Computed values

At the PBEsol on HSE06 geometries level, a complex of Hf-site Ca and Hf-site Ta in monoclinic hafnia (P2$_{1}$/c) (charge -2, spin 1/2, about C1 symmetry, nucleus: Hf with 7 O at 2.04 to 2.24 Å, 3.58 Å from the atom with the most spin) shows a net spin within the atom's Voronoi cell of 0.007 electrons.
According to HSE06, a complex of Si-site B and C on the Si site in 3C-silicon carbide (3C polytype, charge 0, spin 1/2, about Cs symmetry, nucleus: Si with 4 C at 1.87 to 1.91 Å, 1.91 Å from the atom with the most spin, mean of 2 alike) has a net spin within the atom's Voronoi cell of 0.008 electrons, a PAW-sphere s spin population of the atom of -0.003 electrons, a p-orbital spin population in the atom's PAW sphere of -0.008 electrons and a d contribution to the site's PAW-sphere spin magnetisation of 0.010 electrons.